Computed values

With r2SCAN+rVV10, we obtain for atomic phosphorus (one atom) on freestanding 1L 1H-WS2 with one vacancy in the top S sublayer (remark: bonds of the sheet break open; new bonds form within the sheet; a lower path may be missing; the atom probably desorbs more easily than it passes) a zero-point correction to the barrier to pass through the sheet from where it lands (from above) of -0.01 eV. With HSE06, we obtain for a vacancy of Be next to a vacancy of Be in wurtzite BeO (P63mc) (in its lowest form at each charge) (remark: the spin is unsure; not checked against measurements) a transition level above the valence band top at a hydrostatic volume change of -1.5% (-1/-2) of 2.480 eV, a transition level above the valence band top at a hydrostatic volume change of +1.5% (-1/-2) of 2.407 eV, a transition level above the valence band top at -2% biaxial strain in the (001) plane (-1/-2) of 2.420 eV, a transition level above the valence band top at +2% biaxial strain in the (001) plane (-1/-2) of 2.345 eV, a transition level above the valence band top at -1% strain under uniaxial stress along [100] in the most favourable orientation (-1/-2) of 2.443 eV and a transition level above the valence band top at +1% strain under uniaxial stress along [100] in the most favourable orientation (-1/-2) of 2.419 eV. Calculations on SiH2CH3 on Ni/Si-terminated NiSi(111) with 7.8 preadsorbed Ni atoms/nm² (surface cell area 1.16 nm²) with rev-vdW-DF2 (remark: a bond is so stretched that an adsorbate may be little more than its pieces; an adsorbed state may be short-lived) yield a shortest bond from adsorbate Si to surface Ni of 2.24 Å, a shortest bond from adsorbate H to surface Ni of 1.61 Å, a C-H bond length within the adsorbate of 1.10 Å, a C-Si bond length within the adsorbate of 1.88 Å and a Si-H bond length within the adsorbate of 1.50 Å. Calculations on the gas-phase TS for protolytic formation of Hf(CH3O)(OH)3 from Hf(CH3O)2(OH)2 and H2O with release of CH3OH (via the spin-singlet route) with ωB97X-D3(BJ) yield a Hf-O distance (breaking bond) of 2.17 Å, a Hf-O Mayer bond order (breaking bond) of 0.53, a H-O distance (breaking bond) of 1.26 Å, a H-O Mayer bond order (breaking bond) of 0.44, a Hf-O distance (forming bond) of 2.20 Å and a Hf-O Mayer bond order (forming bond) of 0.57. With r2SCAN+rVV10//rev-vdW-DF2, we obtain for the elementary step Mo(PF3)6* → Mo(PF3)5* + PF3* on Mo(110) at an O precoverage of 6.8 nm⁻² (surface cell area 1.75 nm²) (remark: this method puts whole depositions too far uphill; a bond is so stretched that an adsorbate may be little more than its pieces) a reaction energy (each species adsorbed separately) of -1.38 eV. With B3LYP-D4/C-PCM with 12 explicit outer waters, we obtain for the monocation [Mo(SO4)(H2O)5]⁺ in water solution (octahedral, quartet, ligand bound by 1 sulfuryl O; ligand, in any protonation state: sulfate) a mean bond length from Mo to the ligand's sulfuryl O of 2.097 Å, a mean bond length from Mo to water of 2.139 Å, a number of hydrogen bonds donated to the outer waters of 8 and a number of hydrogen bonds accepted from the outer waters of 4. With rev-vdW-DF2, we obtain for the reaction Ru(EtCp)(dmpd)* + O* → Ru(dmpd)* + cyclo[C(CH2CH3)CHCH(O)CHCH]* on Ru(10-11) (dmpd: 2,4-dimethylpentadienyl) (remark: this method missed its lab check; only an estimate, as no saddle converged) an activation barrier from the separately adsorbed reactants of 1.43 eV. Calculations on chlorine incorporated in place of oxygen in an amorphous InGaZnO4 network quenched at 3 kelvin per picosecond (site mean) with DD-PBE0 + transition-state theory with r2SCAN prefactors (remark: a learned potential made the glass; not checked against measurements; a lower hop is often missed; one hop doesn't show how mobile it is) yield a log10 of the lowest-barrier hop's rate per second (charge +1, Cl moves to another place, at 100 °C) of -16.3, a log10 of the lowest-barrier hop's rate per second (charge +1, Cl moves to another place, at 250 °C) of -7.9 and a log10 of the lowest-barrier hop's rate per second (charge +1, Cl moves to another place, at 400 °C) of -3.2. With HSE06 on r2SCAN geometries, we obtain for an O atom (bonded to 3 In and 1 Ga at 1.91 to 2.41 Å) in amorphous In-Ga-Zn oxide (In:Ga:Zn = 1:4:1) (defect-free, quenched sample 4) (remark: such values missed their lab check; a learned potential made the glass) a quadrupole coupling C_Q of ¹⁷O of -2.26 MHz. With r2SCAN, we obtain for an O atom (bonded to 4 In; to 3 In without the defect; 3.81 Å from the defect) at interstitial H (charge -1; as a hydroxyl; nearest metals In at 2.6 Å, In at 2.7 Å, In at 2.9 Å, In at 3.2 Å and In at 3.2 Å) in am-In2O3 (remark: not checked against measurements; a learned potential made the glass; metals trap two of the electrons, and in HSE06 such forms are almost never as stable as charge +1; includes a lasting rearrangement of the glass; without the cell's charged background, about 0.2 eV higher per unit of positive charge; with the core hole its sign may differ) an initial-state O 1s binding-energy shift (relative to its element's mean in the defect-free film) of 0.33 eV and an initial-state O 1s binding-energy shift (relative to the same atom without the defect) of 0.38 eV. Calculations on a surface Hf atom (bonded to 5 O, and to Cl of the adsorbate; 0.8 Å below the adsorbate-free surface's top heavy atom) beside the adsorbed product of the step TiCl3* → TiCl2* + Cl* (earlier: TiCl4 dissociates at its bond to Cl) on clean monoclinic HfO2(-111) slab (adsorption density 0.76 nm⁻²) with HSE06 ΔSCF on r2SCAN+rVV10 geometries (remark: its lab check passed, but had no case like this; the product may have lower forms; less sure for a transition metal in a compound) yield a core-level Hf 4f7/2 binding-energy shift (relative to the substrate's own line) of 0.06 eV. With a mean-field microkinetic model on r2SCAN+rVV10//rev-vdW-DF2 (worse than guessing on published processes), we obtain for thermal ALD of MoSi2 films on a (10-11)-oriented, Si-terminated hexagonal MoSi2 substrate by successive exposures to MoF5 and SiH3CH3 (doses: 10 Pa for 2 s then 100 Pa for 10 s, with 5 s purges) (remark: this model missed its lab check; saturation is unsure, as dense layers rebuild the surface; self-limited growth, off the film's composition) a net Mo growth per cycle (100 °C) of 0.26 atoms/nm² and a net Si growth per cycle (100 °C) of 0.0094 atoms/nm². Calculations on an O atom (bonded to 1 In and 2 Ga at 1.84 to 2.05 Å) in amorphous InGaO_x (In/Ga = 1/1) (sample 8, generated by quenching, no defect introduced) with HSE06 on r2SCAN geometries (remark: such values missed their lab check; a learned potential made the glass) yield a quadrupole coupling C_Q of ¹⁷O of 5.56 MHz. With DD-PBE0 on HSE06 geometries, we obtain for titanium at the aluminum position next to scandium at the aluminum position in wurtzite AlN (charge 0, spin 1/2, about Cs symmetry, nucleus: Sc with 4 N at 2.03 to 2.09 Å, part of the defect, 3.12 Å from the atom with the most spin) (remark: transition-metal guests' couplings missed their lab check) an isotropic ⁴⁵Sc hyperfine coupling a of -5.71 MHz and an axial ⁴⁵Sc hyperfine coupling b (A∥ = a + 2b) of 2.53 MHz. With rev-vdW-DF2, we obtain for the band of the antisymmetric Ga-N stretch of N bonded to three Ga and Mo (the highest in wavenumber of 3 such; one mode per cell) at the reacting site after the step MoO2Cl2 → MoO2Cl* + Cl* on uncovered GaN(10-10) (cell area 1.0 nm²) (remark: not checked against measurements; the product may have lower forms) an infrared intensity (per cell, field normal to the surface) of 0.1 km/mol. Calculations on the gas-phase dissociative ionization e⁻ + AlMe2(iPr-amd) → AlMe(iPr-amd)⁺ + CH3 + 2 e⁻ (iPr-amd: N,N'-diisopropylacetamidinato) with ωB97M-V//ωB97X-D3(BJ) (remark: not checked against measurements) yield a thermochemical threshold energy at 0 K of 8.43 eV.